WMnB8 (P2/m) | PBEsol | average distance from the W site to its 12 nearest neighbors 2.254 Å
Co₃Ru₃MoW (Pm) | PBE | average distance from the W site to its 12 nearest neighbors 2.644 Å